We ran DFT-r2SCAN on CuGa₅S₈ (P4̄2m) and found that its Cu root mean square displacement (1D RMSD) at 298 K is 0.124 Å, its Ga root mean square displacement (1D RMSD) at 298 K is 0.093 Å and its S root mean square displacement (1D RMSD) at 298 K is 0.094 Å.
We ran DFT-r2SCAN on Li₄RuH₆ (R3̄c) and found that its Li root mean square displacement (1D RMSD) at 298 K is 0.153 Å, its Ru root mean square displacement (1D RMSD) at 298 K is 0.088 Å and its H root mean square displacement (1D RMSD) at 298 K is 0.171 Å.
When CaAl₂P₂ (P6₃/mmc) is calculated with DFT-r2SCAN, the Ca root mean square displacement (1D RMSD) at 298 K is 0.089 Å, the Al root mean square displacement (1D RMSD) at 298 K is 0.087 Å and the P root mean square displacement (1D RMSD) at 298 K is 0.082 Å.
We ran DFT-r2SCAN on Co₃S₄ (Fd3̄m) and found that its Co root mean square displacement (1D RMSD) at 298 K is 0.066 Å and its S root mean square displacement (1D RMSD) at 298 K is 0.069 Å.
When Sn₂O(SO₄) (P4̄2₁c) is calculated with DFT-r2SCAN, the Sn root mean square displacement (1D RMSD) at 298 K is 0.121 Å, the S root mean square displacement (1D RMSD) at 298 K is 0.114 Å and the O root mean square displacement (1D RMSD) at 298 K is 0.140 Å.
We ran DFT-r2SCAN on HfZrRh2Sb2 (R3m) and found that its Hf root mean square displacement (1D RMSD) at 298 K is 0.061 Å, its Zr root mean square displacement (1D RMSD) at 298 K is 0.061 Å, its Rh root mean square displacement (1D RMSD) at 298 K is 0.063 Å and its Sb root mean square displacement (1D RMSD) at 298 K is 0.063 Å.
When HoPdZn (P6̄2m) is calculated with DFT-r2SCAN, the Ho root mean square displacement (1D RMSD) at 298 K is 0.095 Å, the Pd root mean square displacement (1D RMSD) at 298 K is 0.104 Å and the Zn root mean square displacement (1D RMSD) at 298 K is 0.111 Å.
We ran DFT-r2SCAN on Sr₂Zn₂O₂SeS (P3m1) and found that its Sr root mean square displacement (1D RMSD) at 298 K is 0.097 Å, its Zn root mean square displacement (1D RMSD) at 298 K is 0.104 Å, its O root mean square displacement (1D RMSD) at 298 K is 0.097 Å, its Se root mean square displacement (1D RMSD) at 298 K is 0.094 Å and its S root mean square displacement (1D RMSD) at 298 K is 0.093 Å.
We ran r²SCAN+U on SrV₂F₆ (P3̄1m) and found that its Sr root mean square displacement (1D RMSD) at 298 K is 0.098 Å, its V root mean square displacement (1D RMSD) at 298 K is 0.096 Å and its F root mean square displacement (1D RMSD) at 298 K is 0.131 Å.
When CsMnBr₃ (P6₃/mmc) is calculated with r²SCAN+U+rVV10, the Cs root mean square displacement (1D RMSD) at 298 K is 0.177 Å, the Mn root mean square displacement (1D RMSD) at 298 K is 0.141 Å and the Br root mean square displacement (1D RMSD) at 298 K is 0.149 Å.
When Pd2Sc2O7 (Fd-3m) is calculated with DFT-r2SCAN, the Pd root mean square displacement (1D RMSD) at 298 K is 0.046 Å, the Sc root mean square displacement (1D RMSD) at 298 K is 0.072 Å and the O root mean square displacement (1D RMSD) at 298 K is 0.068 Å.
We ran DFT-r2SCAN on SrCaF₄ (R3̄m) and found that its Sr root mean square displacement (1D RMSD) at 298 K is 0.080 Å, its Ca root mean square displacement (1D RMSD) at 298 K is 0.086 Å and its F root mean square displacement (1D RMSD) at 298 K is 0.100 Å.
When omega-phase Zr is calculated with DFT-r2SCAN, the Zr root mean square displacement (1D RMSD) at 298 K is 0.082 Å.
When InCrTeO₆ (P3̄1c) is calculated with r²SCAN+U, the In root mean square displacement (1D RMSD) at 298 K is 0.061 Å, the Cr root mean square displacement (1D RMSD) at 298 K is 0.057 Å, the Te root mean square displacement (1D RMSD) at 298 K is 0.051 Å and the O root mean square displacement (1D RMSD) at 298 K is 0.071 Å.
We ran r²SCAN+rVV10 on Ba₃SbBO₃ (P6₃/mmc) and found that its Ba root mean square displacement (1D RMSD) at 298 K is 0.100 Å, its Sb root mean square displacement (1D RMSD) at 298 K is 0.102 Å, its B root mean square displacement (1D RMSD) at 298 K is 0.088 Å and its O root mean square displacement (1D RMSD) at 298 K is 0.105 Å.
When Sn3F8 (P21/c) is calculated with r²SCAN+rVV10, the Sn root mean square displacement (1D RMSD) at 298 K is 0.112 Å and the F root mean square displacement (1D RMSD) at 298 K is 0.139 Å.
When PrCu2Si2 (I4/mmm) is calculated with DFT-r2SCAN, the Pr root mean square displacement (1D RMSD) at 298 K is 0.067 Å, the Cu root mean square displacement (1D RMSD) at 298 K is 0.086 Å and the Si root mean square displacement (1D RMSD) at 298 K is 0.074 Å.
When Mn2Ir (Cmcm) is calculated with DFT-r2SCAN, the Mn root mean square displacement (1D RMSD) at 298 K is 0.067 Å and the Ir root mean square displacement (1D RMSD) at 298 K is 0.061 Å.
When Fe2P-type Mn₂P is calculated with DFT-r2SCAN, the Mn root mean square displacement (1D RMSD) at 298 K is 0.070 Å and the P root mean square displacement (1D RMSD) at 298 K is 0.068 Å.
We ran DFT-r2SCAN on MnCN₂ (R3̄m) and found that its Mn root mean square displacement (1D RMSD) at 298 K is 0.087 Å, its C root mean square displacement (1D RMSD) at 298 K is 0.084 Å and its N root mean square displacement (1D RMSD) at 298 K is 0.096 Å.
When CuAu₂F₈ (P2₁/c) is calculated with DFT-r2SCAN, the Cu root mean square displacement (1D RMSD) at 298 K is 0.116 Å, the Au root mean square displacement (1D RMSD) at 298 K is 0.110 Å and the F root mean square displacement (1D RMSD) at 298 K is 0.143 Å.
We ran r²SCAN+rVV10 on Ba4HfS6 (R-3c) and found that its Ba root mean square displacement (1D RMSD) at 298 K is 0.102 Å, its Hf root mean square displacement (1D RMSD) at 298 K is 0.083 Å and its S root mean square displacement (1D RMSD) at 298 K is 0.098 Å.
We ran DFT-r2SCAN on Ba₂NdRuO₆ (C2/m) and found that its Ba root mean square displacement (1D RMSD) at 298 K is 0.095 Å, its Nd root mean square displacement (1D RMSD) at 298 K is 0.065 Å, its Ru root mean square displacement (1D RMSD) at 298 K is 0.056 Å and its O root mean square displacement (1D RMSD) at 298 K is 0.108 Å.
When InWO₄ (Cmmm) is calculated with r²SCAN+U, the In root mean square displacement (1D RMSD) at 298 K is 0.062 Å, the W root mean square displacement (1D RMSD) at 298 K is 0.055 Å and the O root mean square displacement (1D RMSD) at 298 K is 0.076 Å.